Calculated properties

At the level of a mean-field microkinetic model on optB88-vdW//rev-vdW-DF2 (worse than guessing on published processes), thermal ALD of Cu on Cu(111) from [Cu(Me-amd)]2, then O2, then NH3 (doses: 10 Pa for 2 s then 100 Pa for 10 s then 100 Pa for 10 s, with 5 s purges, Me-amd: N,N'-dimethylacetamidinate) (remark: this model missed its lab check; the precursor already loosens a ligand as it lands; the model has no sink for the precursor's carbon, so any that stays limits growth; saturation is unsure, as dense layers rebuild the surface; unlimited, CVD-like growth from an endless supply of gas, with solid Cu3N (which is unstable to its elements at 300 °C, and so stands for an impure film) favoured; not yet steady) shows a net number of Cu atoms deposited per unit area per cycle at 200 °C of 22 atoms/nm².